Calculated properties

We ran a learned potential (on structures that it relaxed and DFT didn't) on orthorhombic Y3SbO7 (Cmcm, No. 63) (ion: O, by: vacancy, directions: 1) and found that its ML-potential V_O hopping barrier E_mig for the easiest percolating pathway is 0.98 eV.

When La2FeGaO6 (P21/c) (ion: O, by: vacancy, directions: 1) is calculated with a learned potential (on structures that it relaxed and DFT didn't), the ML-potential V_O hopping barrier E_mig for the easiest percolating pathway is 0.44 eV.

We ran a learned potential (on structures that it relaxed and DFT didn't) on tetragonal La2MgO4 (I4/mmm, No. 139) (ion: O, by: vacancy, directions: 1) and found that its ML-potential V_O hopping barrier E_mig for the easiest percolating pathway is 0.21 eV.

We ran a learned potential (on structures that it relaxed and DFT didn't) on orthorhombic plumbous oxide (PbO) (Ibam, No. 72) (ion: O, by: vacancy, directions: 1) and found that its ML-potential V_O hopping barrier E_mig for the easiest percolating pathway is 0.13 eV.

When α-lithium aluminium oxide (ion: O, by: vacancy, directions: 1) is calculated with a learned potential (on structures that it relaxed and DFT didn't), the ML-potential V_O hopping barrier E_mig for the easiest percolating pathway is 1.65 eV.

When PbBe4TiO7 (P63mc) (ion: O, by: vacancy, directions: 1) is calculated with a learned potential (on structures that it relaxed and DFT didn't), the ML-potential V_O hopping barrier E_mig for the easiest percolating pathway is 1.55 eV.

We ran a learned potential (on structures that it relaxed and DFT didn't) on rhombohedral AlCrO3 (R-3, No. 148) (ion: O, by: vacancy, directions: 1) and found that its ML-potential V_O hopping barrier E_mig for the easiest percolating pathway is 1.76 eV.

We ran a learned potential (on structures that it relaxed and DFT didn't) on monoclinic Ni4Al2Ti9O25 (P21/m, No. 11) (ion: O, by: vacancy, directions: 1) and found that its ML-potential V_O hopping barrier E_mig for the easiest percolating pathway is 0.13 eV.

When cubic Ca3Zn3Te2O12 (Ia-3d, No. 230) (ion: O, by: vacancy, directions: 1) is calculated with a learned potential (on structures that it relaxed and DFT didn't), the ML-potential V_O hopping barrier E_mig for the easiest percolating pathway is 1.63 eV.

We ran a learned potential (on structures that it relaxed and DFT didn't) on bixbyite aluminum(III) oxide (ion: O, by: vacancy, directions: 1) and found that its ML-potential V_O hopping barrier E_mig for the easiest percolating pathway is 0.69 eV.